Calculated properties

According to HISS, Fe2PtPdNi2(110) surface (space group P4/mmm, No. 123) (3.7-Å-thick slab) has a density of states within about 0.2 eV of the Fermi level of 0.312 states/eV per atom and a largest spin moment on one atom of 3.410 μB.
According to vdW-DF-cx, Nb2W2Mo3(100) surface (space group C2/m, No. 12) (5.0-Å-thick slab) has a density of states within about 0.2 eV of the Fermi level of 1.267 states/eV per atom.
According to HSE06, HfCuZn(10-10) surface (space group P-62m, No. 189) (17.5-Å-thick slab) has a density of states within about 0.2 eV of the Fermi level of 0.501 states/eV per atom.
At the HSE06 level, Sc2NiIn(110) surface (space group P4/mmm, No. 123) (6.7-Å-thick slab) (remark: doubtful) shows a density of states within about 0.2 eV of the Fermi level of 0.521 states/eV per atom.
According to HSE06, the (010) surface of Hf2Zr2NbN5 (space group Imm2) (4.5 Å film) has a density of states within about 0.2 eV of the Fermi level of 0.378 states/eV per atom.
At the PBEsol level, Mn2Sn3O8(110) surface (space group C2/m, No. 12) (10.5-Å-thick slab) shows a density of states within about 0.2 eV of the Fermi level of 0.129 states/eV per atom, a spin polarisation near the Fermi level of 77.11 % and a largest spin moment on one atom of 4.137 μB.
At the vdW-DF-C09 level, a thin (10-10)-oriented layer of MgRh2 (ca. 13 Å thick, outermost magnesium exchanged for indium) shows a density of states within about 0.2 eV of the Fermi level of 0.853 states/eV per atom.
At the r²SCAN+SOC level, ScRh2Si (space group I4/mmm, No. 139) shows a density of states within about 0.2 eV of the Fermi level of 0.277 states/eV per atom and a mean Fermi velocity of 6.592 10⁵ m/s.